Calculated properties

When gaseous Sn(NHMe)(NEtMe) (name: (ethylmethylamido)(methylamido)tin) is calculated with G0W0@ωB97X-D3(BJ)//ωB97X-D3(BJ) (remark: not checked against measurements), the electron binding energy of occupied level 14, numbered downward from the highest with degenerate levels taken together is 19.3 eV, the electron binding energy of occupied level 15, numbered downward from the highest with degenerate levels taken together is 21.2 eV, the electron binding energy of occupied level 16, numbered downward from the highest with degenerate levels taken together is 21.5 eV, the electron binding energy of occupied level 17, numbered downward from the highest with degenerate levels taken together is 23.7 eV, the electron binding energy of occupied level 18, numbered downward from the highest with degenerate levels taken together is 26.4 eV and the electron binding energy of occupied level 19, numbered downward from the highest with degenerate levels taken together is 27.1 eV.
We ran G0W0@ωB97X-D3(BJ)//ωB97X-D3(BJ) on gaseous GeCl4(NHMe2) (name: tetrachloro(dimethylamine)germanium) (remark: not checked against measurements) and found that its electron binding energy of occupied level 14, numbered downward from the highest with degenerate levels taken together is 22.4 eV, its electron binding energy of occupied level 15, numbered downward from the highest with degenerate levels taken together is 24.0 eV, its electron binding energy of occupied level 16, numbered downward from the highest with degenerate levels taken together is 24.0 eV, its electron binding energy of occupied level 17, numbered downward from the highest with degenerate levels taken together is 25.0 eV, its electron binding energy of occupied level 18, numbered downward from the highest with degenerate levels taken together is 25.9 eV and its electron binding energy of occupied level 19, numbered downward from the highest with degenerate levels taken together is 30.0 eV.
When gaseous ZnHPh (name: hydrido(phenyl)zinc) is calculated with G0W0@ωB97X-D3(BJ)//ωB97X-D3(BJ) (remark: not checked against measurements), the electron binding energy of occupied level 14, numbered downward from the highest with degenerate levels taken together is 19.2 eV, the electron binding energy of occupied level 15, numbered downward from the highest with degenerate levels taken together is 19.5 eV, the electron binding energy of occupied level 16, numbered downward from the highest with degenerate levels taken together is 23.3 eV and the electron binding energy of occupied level 17, numbered downward from the highest with degenerate levels taken together is 26.1 eV.
We ran G0W0@ωB97X-D3(BJ)//ωB97X-D3(BJ) on gaseous SbH(iPr)2 (name: hydridodiisopropylantimony) (remark: not checked against measurements) and found that its electron binding energy of occupied level 14, numbered downward from the highest with degenerate levels taken together is 24.7 eV.
When gaseous GeCl4(NMe3) (name: tetrachloro(trimethylamine)germanium) is calculated with G0W0@ωB97X-D3(BJ)//ωB97X-D3(BJ) (remark: not checked against measurements), the electron binding energy of occupied level 14, numbered downward from the highest with degenerate levels taken together is 21.0 eV, the electron binding energy of occupied level 15, numbered downward from the highest with degenerate levels taken together is 23.8 eV, the electron binding energy of occupied level 16, numbered downward from the highest with degenerate levels taken together is 24.0 eV, the electron binding energy of occupied level 17, numbered downward from the highest with degenerate levels taken together is 25.0 eV, the electron binding energy of occupied level 18, numbered downward from the highest with degenerate levels taken together is 25.9 eV and the electron binding energy of occupied level 19, numbered downward from the highest with degenerate levels taken together is 29.9 eV.
We ran G0W0@ωB97X-D3(BJ)//ωB97X-D3(BJ) on gaseous Si(nPr)Cl3 (name: trichloro(propyl)silane) (remark: not checked against measurements) and found that its electron binding energy of occupied level 14, numbered downward from the highest with degenerate levels taken together is 20.1 eV, its electron binding energy of occupied level 15, numbered downward from the highest with degenerate levels taken together is 22.7 eV, its electron binding energy of occupied level 16, numbered downward from the highest with degenerate levels taken together is 25.3 eV, its electron binding energy of occupied level 17, numbered downward from the highest with degenerate levels taken together is 25.3 eV and its electron binding energy of occupied level 18, numbered downward from the highest with degenerate levels taken together is 26.4 eV.
We ran G0W0@ωB97X-D3(BJ)//ωB97X-D3(BJ) on gaseous GaCl3(py) (name: trichloro(pyridine)gallium) (remark: not checked against measurements) and found that its electron binding energy of occupied level 14, numbered downward from the highest with degenerate levels taken together is 19.3 eV, its electron binding energy of occupied level 15, numbered downward from the highest with degenerate levels taken together is 22.0 eV, its electron binding energy of occupied level 16, numbered downward from the highest with degenerate levels taken together is 23.8 eV, its electron binding energy of occupied level 17, numbered downward from the highest with degenerate levels taken together is 24.5 eV, its electron binding energy of occupied level 18, numbered downward from the highest with degenerate levels taken together is 25.9 eV and its electron binding energy of occupied level 19, numbered downward from the highest with degenerate levels taken together is 26.7 eV.
We ran G0W0@ωB97X-D3(BJ)//ωB97X-D3(BJ) on gaseous GaClI2 (name: chlorodiiodogallium) (remark: not checked against measurements) and found that its electron binding energy of occupied level 14, numbered downward from the highest with degenerate levels taken together is 28.0 eV.
We ran G0W0@ωB97X-D3(BJ)//ωB97X-D3(BJ) on gaseous Sn(OtBu)2 (name: bis(tert-butoxo)tin) (remark: not checked against measurements) and found that its electron binding energy of occupied level 14, numbered downward from the highest with degenerate levels taken together is 14.4 eV, its electron binding energy of occupied level 15, numbered downward from the highest with degenerate levels taken together is 15.0 eV, its electron binding energy of occupied level 16, numbered downward from the highest with degenerate levels taken together is 15.5 eV, its electron binding energy of occupied level 17, numbered downward from the highest with degenerate levels taken together is 16.1 eV, its electron binding energy of occupied level 18, numbered downward from the highest with degenerate levels taken together is 17.9 eV and its electron binding energy of occupied level 19, numbered downward from the highest with degenerate levels taken together is 18.5 eV.
We ran G0W0@ωB97X-D3(BJ)//ωB97X-D3(BJ) on gaseous GaMe2(NEt2) (name: (diethylamido)dimethylgallium) (remark: not checked against measurements) and found that its electron binding energy of occupied level 14, numbered downward from the highest with degenerate levels taken together is 20.5 eV, its electron binding energy of occupied level 15, numbered downward from the highest with degenerate levels taken together is 21.7 eV, its electron binding energy of occupied level 16, numbered downward from the highest with degenerate levels taken together is 21.9 eV, its electron binding energy of occupied level 17, numbered downward from the highest with degenerate levels taken together is 22.6 eV, its electron binding energy of occupied level 18, numbered downward from the highest with degenerate levels taken together is 24.1 eV and its electron binding energy of occupied level 19, numbered downward from the highest with degenerate levels taken together is 25.2 eV.
When gaseous AlMe2(NHtBu) (name: (tert-butylamido)dimethylaluminium) is calculated with G0W0@ωB97X-D3(BJ)//ωB97X-D3(BJ) (remark: not checked against measurements), the electron binding energy of occupied level 14, numbered downward from the highest with degenerate levels taken together is 22.3 eV, the electron binding energy of occupied level 15, numbered downward from the highest with degenerate levels taken together is 23.9 eV and the electron binding energy of occupied level 16, numbered downward from the highest with degenerate levels taken together is 27.1 eV.
We ran G0W0@ωB97X-D3(BJ)//ωB97X-D3(BJ) on gaseous GaMe2(hfac) (name: (hexafluoroacetylacetonato)dimethylgallium) (remark: not checked against measurements) and found that its electron binding energy of occupied level 14, numbered downward from the highest with degenerate levels taken together is 17.2 eV, its electron binding energy of occupied level 15, numbered downward from the highest with degenerate levels taken together is 17.6 eV, its electron binding energy of occupied level 16, numbered downward from the highest with degenerate levels taken together is 18.9 eV, its electron binding energy of occupied level 17, numbered downward from the highest with degenerate levels taken together is 19.0 eV, its electron binding energy of occupied level 18, numbered downward from the highest with degenerate levels taken together is 20.7 eV and its electron binding energy of occupied level 19, numbered downward from the highest with degenerate levels taken together is 21.3 eV.
We ran G0W0@ωB97X-D3(BJ)//ωB97X-D3(BJ) on gaseous GaEt2Cl (name: chlorodiethylgallium) (remark: not checked against measurements) and found that its electron binding energy of occupied level 14, numbered downward from the highest with degenerate levels taken together is 24.2 eV, its electron binding energy of occupied level 15, numbered downward from the highest with degenerate levels taken together is 26.2 eV and its electron binding energy of occupied level 16, numbered downward from the highest with degenerate levels taken together is 26.2 eV.